Q: What does ωB97M-V/SMD//B3LYP-D4 give for aqueous Si-O scission with HF as the etching species (Si(OSiH3)(OH)2-OSiH3 cluster for SiO2) (4 further explicit waters, etchant at 1 mol/L, associative path) (remark: this method missed its lab check)?
A: The electronic energy of TS3 (Si-O bond cleavage) relative to the separated reactants is -33.6 kJ mol⁻¹ and the relative electronic energy of the product complex (separated reactants set to zero) is -56.6 kJ mol⁻¹.

Q: What does ωB97M-V/SMD//B3LYP-D4 give for the reaction in water of the H2PO4⁻ anion with the silicon nitride model compound Si(NH2)2F-NHSiH3 to break the Si–N bond (3 further explicit waters, etchant at 1 mol/L, associative path) (remark: this method missed its lab check; no saddle was found, so a constrained structure stands in for it)?
A: The electronic energy of TS3 (Si-N bond cleavage) relative to the separated reactants is -37.7 kJ mol⁻¹.

Task: estimate the ωB97M-V/SMD//B3LYP-D4 result for aqueous In-Sb scission with HCl as the etching species (In(OH)2(H2O)-SbH2 cluster for InSb) (3 further explicit waters, etchant at 1 mol/L, its parts already together, a path on which the metal first binds the new group) (remark: this method missed its lab check; the vibrations don't confirm a saddle; includes the metal's uptake of water; the metal may hold too few waters).
Answer: electronic energy of TS3 (In-Sb bond cleavage) relative to the separated reactants -45.9 kJ mol⁻¹

Task: estimate the ωB97M-V/SMD//B3LYP-D4 result for the aqueous cleavage of the Ge-O bond of GeH(GeH3)2-OH (a cluster model of germanium) by HF2⁻ (3 further explicit waters, etchant at 1 mol/L, associative path) (remark: this method missed its lab check; no saddle was found, so a constrained structure stands in for it).
Answer: electronic energy of TS3 (Ge-O bond cleavage) relative to the separated reactants -32.0 kJ mol⁻¹

Q: What does ωB97M-V/SMD//B3LYP-D4 give for aqueous In-As scission with HCl as the etching species (InCl2(H2O)-AsH2 cluster for InAs) (3 further explicit waters, etchant at 1 mol/L, its parts already together, a path on which the metal first binds the new group) (remark: this method missed its lab check; the vibrations don't confirm a saddle; includes the metal's uptake of water; the metal may hold too few waters)?
A: The electronic energy of TS3 (In-As bond cleavage) relative to the separated reactants is -54.5 kJ mol⁻¹.

Task: estimate the ωB97M-V/SMD//B3LYP-D4 result for the Si-N cleavage reaction in the SiN_x wet etch by aqueous H2SO4 (model cluster Si(NHSiH3)2(OH)-NHSiH3) (3 further explicit waters, etchant at 1 mol/L, its parts already together, associative path) (remark: this method missed its lab check).
Answer: electronic energy of TS3 (Si-N bond cleavage) relative to the separated reactants -62.2 kJ mol⁻¹ and relative electronic energy of the product complex (separated reactants set to zero) -108.8 kJ mol⁻¹

Q: What does ωB97M-V/SMD//B3LYP-D4 give for the solution-phase oxidation by HO2⁻ of the Si–Si linkage in SiHF2–SiH3 (a cluster mimicking silicon, with water as solvent) (3 further explicit waters, etchant at 1 mol/L, multistep oxidation) (remark: this method missed its lab check; the vibrations don't confirm a saddle)?
A: The electronic energy of the third transition state relative to the separated reactants (Si-O forms and Si-O breaks) is -45.8 kJ/mol.

Task: estimate the ωB97M-V/SMD//B3LYP-D4 result for HF2⁻ attack on an Y(OH)F(H2O)-OY(OH)2(H2O) cluster representing Y2O3 with Y–O bond rupture in aqueous medium (3 further explicit waters, etchant at 1 mol/L, a path on which the metal first binds the new group) (remark: this method missed its lab check; no saddle was found, so a constrained structure stands in for it; includes the metal's uptake of water; the metal may hold too few waters; forms with a further bridge, which can be much lower, were left out).
Answer: electronic energy of TS3 (Y-O bond cleavage) relative to the separated reactants -179.8 kJ mol⁻¹

Q: What does ωB97M-V/SMD//B3LYP-D4 give for the aqueous cleavage of the Si-N bond of Si(NHSiH3)2F-NHSiH3 (a cluster model of silicon nitride) by water (helped by NH4⁺) (3 further explicit waters, etchant at 1 mol/L, associative path) (remark: this method missed its lab check)?
A: The ΔE_elec of the third TS (2 H transfers) relative to the isolated reactants is 5.3 kJ mol⁻¹, the ΔE(INT4, adduct) vs. separated reactants is -64.3 kJ mol⁻¹, the electronic energy of the fifth intermediate (adduct) relative to the separated reactants is -64.5 kJ mol⁻¹, the electronic energy of the fourth transition state (Si–N bond breaking) with respect to the isolated reactants is -47.6 kJ mol⁻¹ and the relative electronic energy of the product complex (separated reactants set to zero) is -90.5 kJ mol⁻¹.

Task: estimate the ωB97M-V/SMD//B3LYP-D4 result for the aqueous cleavage of the Si-N bond of Si(NHSiH3)2F-NHSiH3 (a cluster model of silicon nitride) by HF with H3O⁺ (3 further explicit waters, etchant at 1 mol/L, its parts already together, associative path) (remark: this method missed its lab check).
Answer: electronic energy of TS3 (Si–O bond formation) relative to separated reactants -96.4 kJ mol⁻¹, ΔE(INT4, adduct) vs. separated reactants -137.2 kJ mol⁻¹, electronic energy of the 4th TS (H is transferred) minus the sum of the electronic energies of the isolated reactants -122.8 kJ mol⁻¹, electronic energy of the fifth intermediate (adduct) relative to the separated reactants -124.1 kJ mol⁻¹, electronic energy of the fifth transition state relative to the separated reactants (2 H transfers) -114.7 kJ/mol and electronic energy of the sixth intermediate relative to the separated reactants (adduct) -173.7 kJ/mol

Q: What does ωB97M-V/SMD//B3LYP-D4 give for the aqueous cleavage of the Si-O bond of Si(OH)F2-OSiH3 (a cluster model of SiO2) by HF with acetic acid (3 further explicit waters, etchant at 1 mol/L, its parts already together, associative path) (remark: this method missed its lab check; no saddle was found, so a constrained structure stands in for it)?
A: The electronic energy of TS3 (Si-O bond cleavage) relative to the separated reactants is -35.5 kJ mol⁻¹.

Task: estimate the ωB97M-V/SMD//B3LYP-D4 result for aqueous Nb–N bond cleavage by H2O2 (O–O bond intact) in the NbO(OH)2-NHNbO(OH)2 cluster model of an oxidized niobium nitride surface (3 further explicit waters, etchant at 1 mol/L, a path on which the metal first binds the new group) (remark: this method missed its lab check; no saddle was found, so a constrained structure stands in for it; includes the metal's uptake of water; the metal may hold too few waters; forms with a further bridge, which can be much lower, were left out).
Answer: electronic energy of TS3 (Nb-N bond cleavage) relative to the separated reactants -109.3 kJ mol⁻¹